one-shot HSE06 on r²SCAN+rVV10 orbitals and geometries gives a slab model of the orthorhombic Pca21 HfO2 (001) surface (free-standing, 6 cation layers) (polar axis [001], 1 NH3 added to each side of the 26 Å² surface cell, positive and negative refer to the as-cut polarization) (remark: not checked against measurements; the film left that phase as it relaxed, and what it became depends on the search; sensitive to the arrangement of H; the k-mesh can miss a band edge) an ionisation energy (polarization's positive face) of 6.12 eV, an ionisation energy (polarization's negative face) of 6.12 eV, an electron affinity (polarization's positive face) of 0.95 eV, an electron affinity (polarization's negative face) of 0.95 eV and a calculated band gap (counting any surface states) of 5.2 eV.
r²SCAN+rVV10 gives a substrate-free Hf0.5Zr0.5O2 film 5 cation layers thick, cut parallel to the (101) plane of the tetragonal P42/nmc crystal (Miller indices referred to a 3.6 × 3.6 × 5.2 Å cell, alternating Hf and Zr planes, 3 NH3 adsorbed per 45 Å² cell on each surface) (remark: the same calculation in HSE06 missed its lab check; it may have no barrier to the lower form; some molecules are loosely bound and turn easily; sensitive to the arrangement of H; only metastable; the k-mesh can miss a band edge) an ionisation energy (from the bulk band edge, face with the higher vacuum level) of 6.00 eV and an ionisation energy (from the bulk band edge, face with the lower vacuum level) of 5.64 eV.
r²SCAN+rVV10 gives a substrate-free ZrO2 film 6 cation layers thick, cut parallel to the (001) plane of the tetragonal P42/nmc crystal (3.6 × 3.6 × 5.2 Å cell setting, -3% equibiaxial strain, adsorbate-free) (remark: the same calculation in HSE06 missed its lab check; the k-mesh can miss a band edge) an ionisation energy (from the bulk band edge, mean of both faces) of 8.12 eV.